Q: What does vdW-DF2 give for the (110) surface of SnGe2Se2Te (Cmc21) (11.4 Å film)?
A: The computed Eg is 0.85 eV.

Q: What does HISS give for the (100) surface of K2NaNbSe4 (I-42m, No. 121) (12.0 Å film)?
A: The computed Eg is 2.79 eV.

Q: What does HSE06 give for the (010) surface of CsZnAs (C2/m, No. 12) (8.3 Å film)?
A: The computed Eg is 1.46 eV.

Task: estimate the r2SCAN+rVV10 result for a sheet of Pb2GeBr6 (P-31m, No. 162) (4 layers).
Answer: electron effective mass m* 0.34 m_0

Q: What does LAK give for the (001) surface of wolframite-type MgWO4 (P2/c) (4.9 Å film)?
A: The ionization potential (IP) is 8.20 eV.

Q: What does PBEsol give for the (001) surface of Ca2Pd6Ga (C2/m, No. 12) (17.6 Å film)?
A: The electronic density of states near the Fermi level (within about 0.2 eV) is 0.406 states/eV per atom.

Task: estimate the PET-OMat-S (machine-learned potential) result for Pt4TiPd3Si2Ge2 (I4mm).
Answer: S-wave velocity of the polycrystalline material 1.749 km/s and elastic-constant Debye temperature TD 233.9 K

Task: estimate the r2SCAN result for the (010) surface of KCaBrI2 (P21/m, No. 11) (4.6 Å film).
Answer: CBM depth below vacuum 2.15 eV